First-principles data

Task: estimate the DFT (PBEsol) result for MoRh4Cu (I422) (remark: doubtful: two programs disagree under PBEsol).
Answer: refractive index at 589 nm 4.108, extinction coefficient at 589 nm 4.273 and refractive index at 193 nm 0.902

Q: What does GAM give for rhombohedral BaVCl6 (R-3)?
A: The largest spin moment on one atom is 1.252 μB.

Task: estimate the optB86b-vdW result for orthorhombic WRu (Imma).
Answer: density of states within about 0.2 eV of the Fermi level 1.083 states/eV per atom and mean Fermi velocity 3.170 10⁵ m/s

Q: What does r2SCAN meta-GGA give for TaCu3Al (Cmcm)?
A: The calculated band gap is 0.0 eV.

Task: estimate the MS0 result for tetragonal Nb3MoRu2 (P4/mmm) (+0.75% uniaxial strain along [001]).
Answer: reflectance at 589 nm 63.37 %, refractive index at 589 nm 4.401, extinction coefficient at 589 nm 4.345, refractive index at 193 nm 0.972 and extinction coefficient at 193 nm 3.146

Task: estimate the HSE06 hybrid DFT result for MnPd3Ni4 (I4/mmm).
Answer: energy of formation -0.3 eV/atom

Q: What does r2SCAN+rVV10 give for hexagonal Ti4CdC2As (P-6m2)?
A: The density of states within about 0.2 eV of the Fermi level is 0.636 states/eV per atom.

Q: What does DFT (PBEsol) give for hexagonal CdAuSb (P63mc) (remark: without LO-TO splitting)?
A: The top optical phonon is 126 cm-1.

Q: What does r2SCAN meta-GGA give for CoPt4Cu3 (I4/mmm)?
A: The bulk modulus is 216 GPa.

Q: What does r2SCAN meta-GGA give for hexagonal ScV2 (P6/mmm)?
A: The density of states within about 0.2 eV of the Fermi level is 0.809 states/eV per atom and the mean Fermi velocity is 3.193 10⁵ m/s.

Task: estimate the DFT (PBEsol) result for tetragonal ZnMnGe (P4/nmm) (remark: not the ground state).
Answer: lowest optical phonon at the zone centre (negative if imaginary) 100.7 cm⁻¹

Q: What does DFT (PBEsol) give for orthorhombic ordered Hf0.5Ti0.5Cr2 (Pmma)?
A: The density of states within about 0.4 eV of the Fermi level is 0.699 states/eV per atom.

Q: What does r2SCAN meta-GGA give for CoNi2Ga (P4/mmm) (-1% biaxial strain in the (001) plane)?
A: The density of states within about 0.2 eV of the Fermi level is 0.571 states/eV per atom, the mean Fermi velocity is 2.924 10⁵ m/s, the spin polarisation near the Fermi level is -60.99 %, the largest spin moment on one atom is 1.777 μB, the energy relative to the unstrained cell is 1.330 meV/atom and the mean in-plane stress, positive in tension is -2.039 GPa.

Q: What does DFT (PBEsol) give for Eu3MgPt4 (P4/mmm) (remark: doubtful)?
A: The density of states within about 0.2 eV of the Fermi level is 2.942 states/eV per atom.

Task: estimate the r2SCAN meta-GGA result for cubic MoRhCoCu (F-43m) (remark: not the ground state).
Answer: density of states within about 0.2 eV of the Fermi level 0.746 states/eV per atom, mean Fermi velocity 2.396 10⁵ m/s, spin polarisation near the Fermi level 61.52 %, shear modulus (Hill average) 36.21 GPa, Young's modulus (Hill average) 103.1 GPa and elastic constant C11 231.0 GPa

Q: What does HSE06@PBE give for AgTlGeF6 (F-43m)?
A: The calculated smallest direct gap is 5.054 eV.

Q: What does LAK give for orthorhombic BaCaSnAs2 (Cmc21) (remark: doubtful: it includes the strain energy of another functional's geometry)?
A: The energy of formation is -0.9 eV/atom.

Q: What does B1WC give for rhombohedral strontium orthovanadate (R-3m) (+3% biaxial strain in the (0001) plane)?
A: The calculated band gap is 5.2 eV.
Experiment gives unstrained Sr3V2O8 (rhombohedral, R-3m) an optical gap of 3.85 eV (fundamental absorption boundary, optical absorption).

Q: What does r2SCAN meta-GGA give for monoclinic CoAgCu6 (P2/m)?
A: The volume is 12 Å³/atom.

Task: estimate the DFT (PBEsol) result for tetragonal Mn2Ga3 (P4/m) (spins ferromagnetic).
Answer: lattice constant a 6.029 Å, lattice constant c 3.702 Å, density 7.873 g/cm³ and mean distance to the nearest neighbour 2.576 Å

Task: estimate the SG4 result for Ta2GaC MAX phase (at 16 GPa).
Answer: calculated band gap 0.0 eV

Q: What does DFT (PBEsol) give for monoclinic Mo6MnFeAl4C4 (Cm)?
A: The calculated band gap is 0.0 eV.

Q: What does MGGAC give for monoclinic SrMnCl4 (P2/m) (remark: doubtful)?
A: The mean electron mass is 1.45 m_e.

Task: estimate the HSE06+D3 result for hcp argon (P63/mmc).
Answer: volume 43 Å³/atom